First-principles data

Within HSE06 with r2SCAN's spin-orbit shift, the 2D heterostructure WTeS/MoTeS is found to have a calculated lower sheet's gap of 1.49 eV and a calculated upper sheet's gap of 1.65 eV.
MgPSe3 on ZrSSe was studied in HSE06 with r2SCAN's spin-orbit shift, where its calculated lower sheet's gap equals 1.38 eV and its calculated upper sheet's gap equals 3.04 eV.
Within HSE06 with r2SCAN's spin-orbit shift, the 2D heterostructure PtS2/MoS2 is found to have a calculated lower sheet's gap of 2.07 eV and a calculated upper sheet's gap of 2.62 eV.
Within HSE06 with r2SCAN's spin-orbit shift, the 2D heterostructure MoSSe/ZrS2 is found to have a calculated lower sheet's gap of 1.98 eV and a calculated upper sheet's gap of 1.94 eV.
Within HSE06 with r2SCAN's spin-orbit shift, the 2D heterostructure PtS2/W0.75Mo0.25Se2 is found to have a calculated lower sheet's gap of 1.74 eV and a calculated upper sheet's gap of 2.62 eV.
Within HSE06 with r2SCAN's spin-orbit shift, the 2D heterostructure MoTeS/HfSe2 is found to have a calculated lower sheet's gap of 1.13 eV and a calculated upper sheet's gap of 1.49 eV.
Within HSE06 with r2SCAN's spin-orbit shift, the 2D heterostructure ZrSe3/SnS2 is found to have a calculated lower sheet's gap of 2.46 eV and a calculated upper sheet's gap of 1.22 eV.
Within HSE06 with r2SCAN's spin-orbit shift, BiTeI on PtSe2 is found to have a calculated lower sheet's gap of 1.74 eV and a calculated upper sheet's gap of 1.17 eV.
Within HSE06 with r2SCAN's spin-orbit shift, the 2D heterostructure WSTe/W0.5Mo0.5Te2 is found to have a calculated lower sheet's gap of 1.29 eV and a calculated upper sheet's gap of 1.65 eV.
the 2D heterostructure W0.25Mo0.75Se2/MoSeS was studied in HSE06 with r2SCAN's spin-orbit shift, where its calculated lower sheet's gap equals 1.94 eV and its calculated upper sheet's gap equals 1.78 eV.
BiTeI on WSi2N4 was studied in HSE06 with r2SCAN's spin-orbit shift, where its calculated lower sheet's gap equals 2.73 eV and its calculated upper sheet's gap equals 1.17 eV.
Within HSE06 with r2SCAN's spin-orbit shift, WSSe on HfS2 is found to have a calculated lower sheet's gap of 2.01 eV and a calculated upper sheet's gap of 1.90 eV.